Computed values

DFT-LDA run on ZnSiS₃, sheet (remark: doubtful) finished: work function Φ = 6.41 eV
GGA-PBEsol run on TiNiGe2 (Pmn21) finished: DOS within ~0.2 eV of E_F = 0.421 states/eV per atom, G_Hill = 42.08 GPa, polycrystalline Young's modulus (Hill) = 112.6 GPa
GLLB-SC run on α-GeS, sheet, 1 layer finished: hole effective mass m_h* harmonically averaged over directions = 0.349 mₑ
r2SCAN+D3(BJ) run on 1T-HfS₂ (P3̄m1), sheet, 3 layers finished: VBM depth below vacuum = 6.68 eV
GGA-PBE run on α-cristobalite SiO₂, (001)-oriented surface, 5.3 Å film finished: VBM depth below vacuum = 7.46 eV [measured: SiO2 (amorphous): ionisation energy 9.4 eV]
EAM (force field) run on W₆Mo (C2/m), (110)-oriented surface, 13.0 Å film finished: surface energy = 2.82 J/m2
GGA-PBEsol run on beta-tin-type InSb (I-4m2) finished: cell length a = 5.807 angstrom, c-axis lattice parameter = 3.171 angstrom
GGA-PBE run on TaNbC2 (C2/m), (010) surface, 4.7 Å film finished: average nearest-neighbor distance = 2.176 angstrom, extent of the slab's atomic coordinates along the surface normal = 3.185 angstrom, minimum atomic pair distance r_min = 2.117 angstrom
GGA-PBE run on MgCd₂Zn₃O₆ (P3m1), Fe_Zn (site 2 of 3), 1 in 9 finished: substitution energy = 0.97 eV
GGA-PBEsol run on Mn₂CoNi (P4/mmm), (110)-oriented surface, 6.1 Å film finished: DOS within ~0.2 eV of E_F = 1.108 states/eV per atom, spin polarisation of the electronic states near the Fermi level = 21.53 %, largest atomic spin magnetic moment = 3.283 μB
GGA-PBEsol run on Mg₂ZnHgSeTe₃ (Pm) finished: average bond length from Hg to its 4 closest atoms = 2.778 angstrom, average bond length from Zn to its 4 closest atoms = 2.616 angstrom
GGA-PBE run on Cd₂Zn₂SeS₃ (Fmm2) finished: volume = 23.8 Å^3/atom
rVV10 run on SnGeSeS (Pm) finished: average bond length from S to its 3 closest atoms = 2.607 angstrom
HSE03 run on In₃AlGaN₂As₃ (Cm), (010)-oriented surface, 7.8 Å film finished: theoretical bandgap energy = 1.20 eV
WC run on Al₆WO₁₂ (R3̄) (remark: doubtful: it includes the strain energy of another functional's geometry) finished: formation energy per atom = -2.78 eV atom⁻¹
GGA-PBE run on FeSb (P6₃/mmc), (112̄0)-oriented surface, 6.0 Å film finished: magnetic moment = 1.12 μB/atom
GGA-PBEsol run on orthorhombic Ag₂SO₄, (010)-oriented surface, 11.3 Å film finished: electron affinity χ = 4.91 eV
HSE06@PBE run on GaAlS₃ (C2/m), neutral V_S (next to 3 Al and 1 Ga), 30-atom cell finished: theoretical largest eigenvalue gap in the neighborhood of the Fermi level = 2.050 eV, theoretical gap between the highest occupied and lowest unoccupied levels = 2.050 eV
PBE+D3 run on SbGaSe2Te (R3m) finished: DOS within ~0.4 eV of E_F = 0.187 states/eV per atom
r²SCAN run on SiGe5C6 (P31m), P substituting for C (site 2 of 3), 1 in 18 finished: cell length a = 5.613 angstrom, c-axis lattice parameter = 5.298 angstrom, average nearest-neighbor distance at the 4-coordinate dopant site = 2.229 angstrom, relative change in volume per atom = 3.449 %
GGA-PBE run on HfSe2, P substituting for Se in a sheet, under -0.8% of biaxial strain in its plane, 4.17% P finished: work function Φ = 5.82 eV
r²SCAN run on HfZr₃O₈ (Pmm2), neutral Hf_Zr (site 2 of 2), 24-atom cell, from the pure elements (remark: doubtful) finished: defect formation enthalpy ΔH_f = -0.30 eV
GGA-PBEsol run on ferroelectric LiTaO₃ finished: theoretical largest eigenvalue gap in the neighborhood of the Fermi level = 3.721 eV, theoretical gap between the highest occupied and lowest unoccupied levels = 3.721 eV [measured: band gap 4.7 eV]
MACE-MPA-0 (machine-learned potential) run on RbLuSe₂ (R3̄m), neutral V_Lu, 28-atom cell, from the pure elements finished: defect formation enthalpy ΔH_f = 6.76 eV
GGA-PBE run on rutile TiO₂ (P4₂/mnm), Bi_Ti, 1 in 8 (remark: doubtful) finished: theoretical largest eigenvalue gap in the neighborhood of the Fermi level = 0.697 eV [measured: undoped TiO2 (rutile, P42/mnm): band gap 3.0 eV (direct)]
GGA-PBE run on W₂Si₃Ge (Amm2), (010)-oriented surface, 4.6 Å film (remark: doubtful) finished: DOS within ~0.2 eV of E_F = 0.783 states/eV per atom
PBE+D3 run on Sn₄P₃ (R3̄m), (101̄1)-oriented surface, 10.4 Å film finished: DOS within ~0.2 eV of E_F = 0.372 states/eV per atom
MACE-MPA-0+D3(BJ) (machine-learned potential) run on YBiSbO₄Br (I4/mmm) finished: volume = 16.6 Å^3/atom
HSE06@PBE run on CdAs (Pbca), (010) surface, 7.8 Å film finished: theoretical bandgap energy = 1.17 eV
GGA-PBEsol run on nickeline (NiAs) (P6₃/mmc), (101̄0)-oriented surface, 9.4 Å film finished: surface energy = 1.05 J/m2
PBE+D3(BJ) run on Mo₃Se₂S₄ (P1), sheet, 1 layer finished: electron affinity χ = 3.93 eV
DFT-LDA run on TaMoSe4 (P-6m2), neutral Mo vacancy, 24-atom cell, from the pure elements (remark: doubtful: it includes the strain energy of another functional's geometry) finished: defect formation enthalpy ΔH_f = 5.15 eV